Calculated properties

r²SCAN run on amorphous InGaZnO4, O atom (bonded to 1 In, 1 Ga and 2 Zn; 3.70 Å from the defect) at interstitial H (charge +1; as a hydroxyl; nearest metals Zn at 2.5 Å, Ga at 2.5 Å, In at 2.6 Å, In at 3.4 Å and In at 3.4 Å) (remark: not checked against measurements; a learned potential made the glass; without the cell's charged background, about 0.2 eV higher per unit of positive charge; with the core hole its sign may differ) finished: O 1s binding energy shift without final-state effects, relative to the O average in the defect-free film = 0.40 eV, change in the atom's initial-state O 1s binding energy on introducing the defect = 0.14 eV